aqueous conversion of [TiF4(OH)(H2O)]²⁻ (octahedral, doublet) to [TiF4(OH)]²⁻ (trigonal bipyramidal, doublet), water gained or lost referenced to the liquid
functional: LC-ωPBE-D3(BJ)/SMD//B3LYP-D4 with no outer waters
remark: not checked against measurements
ΔG⦵ at 25 °C: -5.4 kJ mol⁻¹

the aqueous conversion of [Sc(C2H4NO2)2(H2O)3]⁺ (capped octahedral, singlet, ligand bound by 2 amine N and 2 carboxyl O) to [Sc(C2H4NO2)(C2H5NO2)(OH)(H2O)2]⁺ (pentagonal bipyramidal, singlet, ligand bound by 1 amine N and 3 carboxyl O, protonated at amine N), balanced by liquid water; ligand, in any protonation state: glycinate
functional: r2SCAN-D4/SMD//B3LYP-D4 with no outer waters
remark: not checked against measurements
ΔG⦵ at 25 °C: -5.3 kJ mol⁻¹

the aqueous conversion of [Y(C4H3O6)(H2O)6] (capped square antiprismatic, singlet, ligand bound by 1 alcohol O and 2 carboxyl O, protonated at alcohol O) to [Y(C4H3O6)(H2O)4] (capped trigonal prismatic, singlet, ligand bound by 1 alcohol O and 2 carboxyl O, protonated at alcohol O), balanced by liquid water; ligand, in any protonation state: L-tartrate
functional: ωB97M-V/SMD//B3LYP-D4 with no outer waters
remark: not checked against measurements
ΔG⦵ at 25 °C: -9.6 kJ mol⁻¹

aqueous conversion of [Au(C3H3O4)(H2O)3]²⁺ (square planar, singlet, ligand bound by 1 carboxyl O, protonated at carboxyl O) to [Au(C3H4O4)(OH)(H2O)]²⁺ (square planar, singlet, ligand bound by 2 carboxyl O, protonated at carboxyl O ×2), balanced by liquid water; ligand, in any protonation state: malonate
functional: LC-ωPBE-D3(BJ)/SMD//B3LYP-D4 with no outer waters
remark: not checked against measurements
ΔG⦵ at 25 °C: 6.2 kJ mol⁻¹